Computed values

With PBEsol, we obtain for LuCuCoAsP (space group C222$_1$, #20) a formation energy of -0.68 eV/atom.